Simulation summary

U2PN2 (space group P-3m1), (10-11) surface, 8.7 Å film by DFT-PBEsol (remark: doubtful) → largest local magnetic moment (spin contribution) 1.241 Bohr magnetons
iron(II) fluoride (space group No. 12), (110) surface, slab thickness = 6.5 Å by DFT-PBEsol (remark: not the ground state) → largest local magnetic moment (spin contribution) 3.571 Bohr magnetons
Ca₂Rh₃AgO₈ (space group No. 160), V_Ca⁰ (6-fold site), 56-atom simulation cell by DFT-r2SCAN (remark: doubtful: the run may have ended in a false, metastable or unconverged electronic or spin state) → largest local magnetic moment (spin contribution) 0.409 Bohr magnetons
chromium arsenate (space group No. 62) by OFR2 → largest local magnetic moment (spin contribution) 2.807 Bohr magnetons
PbMn₂O₆ (space group No. 162), (112̄0) surface, slab thickness = 9.8 Å by DFT-r2SCAN (remark: not the ground state) → largest local magnetic moment (spin contribution) 2.534 Bohr magnetons
GaAl5N5P (space group Cm), neutral N vacancy (site 5 of 5), 36-atom cell by DFT-PBEsol → largest local magnetic moment (spin contribution) 0.087 Bohr magnetons
bixbyite yttrium oxide, W_Y (site 2 of 2), 1 of 16 replaced by PBEsol+SOC (remark: doubtful: differences from other cells or methods may come from unequal k-meshes, smearings or other settings) → largest local magnetic moment (spin contribution) 1.904 Bohr magnetons
MgCu2V2O8 (space group C2/m) by HISS (remark: not the ground state) → largest local magnetic moment (spin contribution) 0.760 Bohr magnetons
Fe₂PtPdNi₂ (space group No. 123), (101) surface, slab thickness = 10.2 Å by HISS (remark: doubtful: the cells may be in different spin or electronic states, so their differences needn't come from the stated change) → largest local magnetic moment (spin contribution) 3.469 Bohr magnetons
FeNiSe₄ (space group No. 14), (001) surface, slab thickness = 11.5 Å by DFT-HSE06 → largest local magnetic moment (spin contribution) 2.057 Bohr magnetons
Ba₂RuInO₆ (space group No. 225) by r²SCAN+rVV10 (remark: not the ground state) → largest local magnetic moment (spin contribution) 1.751 Bohr magnetons
Rb₄AuI₂Cl (space group No. 10), Se_Cl, 1 of 4 replaced by DFT-HSE06 (remark: doubtful) → largest local magnetic moment (spin contribution) 0.859 Bohr magnetons
B4 magnesium selenide, C_Se, 1 of 24 replaced by PBEsol+D3 (remark: doubtful: differences from other cells or methods may come from unequal k-meshes, smearings or other settings) → largest local magnetic moment (spin contribution) 1.226 Bohr magnetons
TlNi₃O₆ (space group No. 12), (100) surface, slab thickness = 9.4 Å by DFT-r2SCAN → largest local magnetic moment (spin contribution) 0.929 Bohr magnetons
barium cobalt tantalate (space group No. 164) by r²SCAN+rVV10 → largest local magnetic moment (spin contribution) 2.669 Bohr magnetons
La3CrAlS7 (space group P63) by DFT-PBEsol (remark: doubtful: the moment doesn't fit the electron count, so bands are partly filled on this k-mesh) → largest local magnetic moment (spin contribution) 3.112 Bohr magnetons